[r²SCAN+rVV10] Ir(111), with a quarter layer of O in fcc hollows (2×2), I atom (in I3Ti; bonded to Ti, and to Ir of the surface; one of 2 alike) of reacted TiI4 (split into I3Ti (on Ir and O) and I (on Ir)), coverage 0.98 per nm² (remark: other products may be lower): length of the I–Ti bond = 2.92 Å, bond length between adsorbate I and surface Ir = 2.66 Å, height above the topmost non-hydrogen atom of the adsorbate-free surface = 1.5 Å